Calculated properties

Formula, Case, Functional, Remark, ΔEB(O 1s) with respect to the pristine-film O average [eV]
amorphous InGaZnO4 of low density (4.75 g/cm³), "O atom (neighbours Zn at 1.87 Å (which has 3 O), Zn at 1.95 Å (4 O), Ga at 2.04 Å (3 O); 2.96 Å from the defect) at an O vacancy (charge 0; the missing O was bonded to 1 In and 2 Ga; nearest metals Ga at 1.5 Å, In at 1.9 Å, Ga at 2.7 Å, Zn at 3.2 Å and Zn at 3.3 Å)", HSE06 ΔSCF on r2SCAN geometries, not checked against measurements; a learned potential made the glass, -0.09